First-principles data

When La2CoRh (Amm2) is calculated with DFT (r2SCAN), the average QTAIM charge of La is 1.19 e, the average QTAIM charge of Co is -0.90 e and the average QTAIM charge of Rh is -1.47 e.

We ran r²SCAN+rVV10 on AuSn2As3 (Cc) and found that its average QTAIM charge of Au is -0.28 e, its average QTAIM charge of Sn is 0.76 e and its average QTAIM charge of As is -0.42 e.

We ran r²SCAN+U on Cl1 Fe1 O3 Sr2 (P4/nmm) and found that its average QTAIM charge of Sr is 1.60 e, its average QTAIM charge of Fe is 1.80 e, its average QTAIM charge of O is -1.39 e and its average QTAIM charge of Cl is -0.82 e.

We ran r²SCAN+rVV10 on InSiTe (R-3m) and found that its average QTAIM charge of In is 0.63 e, its average QTAIM charge of Si is -0.07 e and its average QTAIM charge of Te is -0.56 e.